Within r²SCAN, Sc$_2$Ti$_6$N (#164) is found to have a volumetric mass density of 4.185 g/cm3, an average nearest-neighbor distance ⟨d$_{NN}$⟩ of 2.270 angstrom, a unit-cell parameter a of 6.125 angstrom, a c-axis lattice parameter of 4.777 angstrom and an average distance from the Sc site to its 12 nearest neighbors of 3.041 angstrom.
In$_2$AuTi$_3$ (#123) ((001) biaxial strain, ε = -3%) was studied in r²SCAN, where its out-of-plane strain normal to (001) equals 3.472 %.
Within r²SCAN, Ga$_5$NiLu (#123) ((001) biaxial strain, ε = +4.5%) is found to have an out-of-plane strain normal to (001) of -2.632 %.
CrAgF$_5$ (#71) (NM calculation) was studied in OFR2 (remark: doubtful: it includes the strain energy of another functional's geometry), where its energy relative to the FM-initialized state equals 1082 meV per Cr atom.
Ga$_7$InTe$_3$Se$_5$ (#156) ((0001) biaxial strain, ε = -1.5%) was studied in GW (G0W0 from r2SCAN), where its computed energy gap equals 1.11 eV.
Within HSE, Al$_5$NiCuCo$_2$Ru (#38) is found to have a computed energy gap of 0.00 eV.
SnPdU (#194) was studied in optB86b-vdW, where its enthalpy of formation equals -0.41 eV per atom.
Experimentally, unstrained BaMoO4 (scheelite, I41/a) has an optical gap of 4.3 eV (powder, solid-state synthesis at 900 C, crystallite size 154 nm, UV-Vis absorption). Within rSCAN, scheelite-type BaMoO4 (I41/a) (+3% biaxial strain in the (001) plane) is found to have a computed energy gap of 4.53 eV.
Within HSE, C$_{12}$H$_{14}$MnN$_4$O$_{14}$ (#2) (under 0.5 GPa) is found to have a computed energy gap of 0.77 eV.
Cd4S3Se (Pmm2) was studied in r2SCAN+rVV10, where its V/N equals 22.5 Å3/atom.
BaP$_2$HfO$_6$ (#148) was studied in GGA-PBEsol, where its elastic-constant Debye temperature T$_D$ equals 357.0 K.
Within vdW-DF2, 3R-Nb$_2$CS$_2$ is found to have a D(E) averaged from about 0.2 eV below to about 0.2 eV above E$_F$ of 0.338 states/eV per atom.
β-Ge$_3$N$_4$ (sheared by +2.4% between the [1-100] and [11-20] axes) was studied in AM05 (remark: doubtful), where its reciprocal of the direction-averaged inverse hole effective mass equals 6.113 m0.
Within N12-SX, Bi2SO6 (Cmce) is found to have an optical reflectivity at a wavelength of 589 nm of 19.45 %, a RI at 589 nm of 2.578, an optical constant k at λ = 589 nm of 0.000, a RI at 193 nm of 2.980 and an optical constant k at λ = 193 nm of 1.126.
Within GGA-PBEsol, Hf4NiSb (P4/mcc) (remark: without LO-TO splitting) is found to have a maximum zone-center phonon frequency (no LO-TO splitting) of 274 cm⁻¹.
InAuCoSb (#6) (ordered, space group Pm, 50% unlike pairs) was studied in r²SCAN, where its V/N equals 19.9 Å3/atom.
MoW$_3$Si$_2$ (#42) was studied in PET-MAD-S 1.6 (machine-learned potential) (remark: without LO-TO splitting), where its maximum zone-center phonon frequency (no LO-TO splitting) equals 481 cm⁻¹.
Within HSE, CoCsS$_2$ (#160) is found to have a lowest zone-center optical phonon frequency (negative if imaginary) of 73.76 cm⁻¹.
SnCo$_2$Mn (#225) was studied in PBEsol+DMFT, where its long-time d-shell moment in the paramagnet (maximum over sites) equals 3.513 μB and its largest instantaneous d-electron local moment equals 3.670 μB.
Within PET-OMAD-S (machine-learned potential), Pt$_6$CaB$_2$ (#191) is found to have a V/N of 16.1 Å3/atom.
Co$_2$Zr$_2$Sc$_3$ (#12) (under 4 GPa) was studied in MACE-MPA-0 (machine-learned potential), where its V/N equals 18.7 Å3/atom.
Within GGA-PBEsol, Al$_2$B$_2$P$_3$As (#156) is found to have an enthalpy of formation of -0.14 eV per atom.
PbSi$_5$ (#42) (under 0.5 GPa) was studied in PET-OMat-S (machine-learned potential), where its V/N equals 24.4 Å3/atom.
Within r2SCAN+rVV10, Lu2Ge2O5 (P-3m1) is found to have a volumetric mass density of 7.614 g/cm3, an average nearest-neighbor distance ⟨d$_{NN}$⟩ of 2.261 angstrom, a unit-cell parameter a of 3.393 angstrom, a c-axis lattice parameter of 12.58 angstrom and an average distance from the Lu site to its 3 nearest neighbors of 2.104 angstrom.